Computed values

| formula | system | functional | remark | initial-state Ga 1s binding-energy shift (relative to its element's mean in the defect-free film) [eV] | initial-state Ga 1s binding-energy shift (relative to the same atom without the defect) [eV] |
|---|---|---|---|---|---|
| a-InGaZnO4 at a low density of 5.24 g/cm³ | Ga atom (bonded to 4 O; 3.88 Å from the defect) at interstitial H (charge -1; as H on metal; nearest metals In at 1.7 Å, Ga at 2.7 Å, Zn at 3.0 Å, Zn at 3.3 Å and Ga at 3.5 Å) | r2SCAN | not checked against measurements; a learned potential made the glass; usually not the lowest form at this charge; without the cell's charged background, about 0.2 eV higher per unit of positive charge; with the core hole its sign may differ | 0.30 | -0.01 |